ScNi$_2$Si$_2$ (scandium nickel silicide) [I4/mmm], neutral Si-on-Ni antisite, 25-atom cell | DFT (PBE) | N(E) within ~0.4 eV of E$_F$: 0.519 states/eV per atom
Zr5Al2C3 [C2/m], P substituting for C (site 2 of 2), 1 in 9 | DFT (PBE) | N(E) within ~0.4 eV of E$_F$: 0.372 states/eV per atom
TaWC2 [P4/mmm] | DFT-LDA | N(E) within ~0.4 eV of E$_F$: 0.394 states/eV per atom | Γ-point frequency of the computational cell's topmost phonon branch: 653.0 1/cm
PdAuIn$_8$ intermetallic [C222] | WC | N(E) within ~0.4 eV of E$_F$: 0.462 states/eV per atom
LiSc$_2$Ga$_2$ intermetallic [P4/mbm], Sc-site Hf, 1 in 12 | DFT (PBE) | N(E) within ~0.4 eV of E$_F$: 0.725 states/eV per atom
HfTa2NbC4 [Cmmm], Zr substituting for Ta, 25% Zr | DFT (PBEsol) | N(E) within ~0.4 eV of E$_F$: 0.303 states/eV per atom
SnSi2Ge3 [P3m1] | DFT (PBEsol) | N(E) within ~0.4 eV of E$_F$: 0.088 states/eV per atom
Nb$_4$C$_3$ (niobium carbide) [R-3m], neutral Nb vacancy (3-fold site), 28-atom cell | DFT (r2SCAN) | N(E) within ~0.4 eV of E$_F$: 0.366 states/eV per atom
ordered VMo$_4$Ge$_{1.5}$Si$_{1.5}$ [C2], neutral Mo vacancy (9-fold site), 32-atom cell | r2SCAN+rVV10 | N(E) within ~0.4 eV of E$_F$: 0.622 states/eV per atom
TiV3Al2C2 [P3m1], Cd substituting for Al (next to 6 Al and 6 V), 1 in 8 | DFT (r2SCAN) | N(E) within ~0.4 eV of E$_F$: 0.493 states/eV per atom
CaCoAuAl$_9$ intermetallic [P-6m2], Al-site Ga (10-fold site), 1 in 18 | DFT-LDA | N(E) within ~0.4 eV of E$_F$: 0.348 states/eV per atom
Hf2Se3Te [P3m1], neutral H interstitial, 24-atom cell | PBE+D3(BJ) (remark: doubtful) | N(E) within ~0.4 eV of E$_F$: 0.187 states/eV per atom
ordered WGe$_{0.5}$Si$_{1.5}$ [Cm] | LAK | N(E) within ~0.4 eV of E$_F$: 0.112 states/eV per atom
TiMn2 [P63/mmc], Hf substituting for Ti, 25% Hf | DFT (r2SCAN) | N(E) within ~0.4 eV of E$_F$: 1.185 states/eV per atom
Zr3ScN4 [Pm-3m] | DFT (PBE) | N(E) within ~0.4 eV of E$_F$: 0.302 states/eV per atom
B2 NiAl [Pm-3m] | DFT (PBE) | N(E) within ~0.4 eV of E$_F$: 0.438 states/eV per atom
Mg$_5$Cd intermetallic [C2/m] | DFT (PBE) (remark: doubtful) | N(E) within ~0.4 eV of E$_F$: 0.350 states/eV per atom
Ag$_3$Cu$_3$Sn$_2$ intermetallic [Pm] | DFT (PBEsol) | N(E) within ~0.4 eV of E$_F$: 0.245 states/eV per atom
Pt$_3$Se$_4$S$_2$ [R3], neutral S-on-Se antisite (site 1 of 2), 36-atom cell | PBE+D3(BJ) | N(E) within ~0.4 eV of E$_F$: 0.212 states/eV per atom
NbMoS$_3$Se [P3m1], S-site Te (site 2 of 3), 1 in 12 | DFT-LDA (remark: doubtful) | N(E) within ~0.4 eV of E$_F$: 0.412 states/eV per atom
YPtGa3 [I-4m2], neutral Ga vacancy (4-fold site), 25-atom cell | r2SCAN+D3(BJ)-ATM | N(E) within ~0.4 eV of E$_F$: 0.435 states/eV per atom
TaMoS$_2$Te$_2$ [P-6m2], Te-site I, 1 in 8 | PBE+D3(BJ) | N(E) within ~0.4 eV of E$_F$: 0.485 states/eV per atom
Sc$_2$BC$_2$ [I4/mmm], Sc-site Zr, 1 in 10 | AM05 | N(E) within ~0.4 eV of E$_F$: 0.347 states/eV per atom
Li3Ag [Fm-3m] | WC | N(E) within ~0.4 eV of E$_F$: 0.357 states/eV per atom
AlCu [C2/m], neutral Cu-on-Al antisite, 36-atom cell | PBE+D3(BJ) (remark: doubtful) | N(E) within ~0.4 eV of E$_F$: 0.331 states/eV per atom
B20 PtAl, neutral Al-on-Pt antisite, 32-atom cell | DFT (PBEsol) | N(E) within ~0.4 eV of E$_F$: 0.175 states/eV per atom
NbMoCN [P3m1] | DFT (PBEsol) | N(E) within ~0.4 eV of E$_F$: 0.312 states/eV per atom
NbRu3Al2 [Cmmm], neutral Ru-on-Nb antisite, 24-atom cell | DFT (PBEsol) | N(E) within ~0.4 eV of E$_F$: 0.582 states/eV per atom
CdI2-type TiTe$_2$, Te-site Bi, under -1.6% of biaxial strain in the (0001) plane, 5.56% Bi | rev-vdW-DF2 | N(E) within ~0.4 eV of E$_F$: 0.560 states/eV per atom
TaNbW2Se8 [Pmm2] | DFT-LDA | N(E) within ~0.4 eV of E$_F$: 0.381 states/eV per atom
ordered Li$_9$Si$_{3.5}$Ge$_{0.5}$ [P3m1] | DFT (PBE) | N(E) within ~0.4 eV of E$_F$: 0.202 states/eV per atom | excess enthalpy over a mechanical mixture of P63/mmc Li$_9$Ge$_4$ and P63/mmc Li$_9$Si$_4$: 1.835 meV/atom
IrPtSi$_2$ (iridium platinum silicide) [Pmn2$_1$] | DFT (PBE) | N(E) within ~0.4 eV of E$_F$: 0.159 states/eV per atom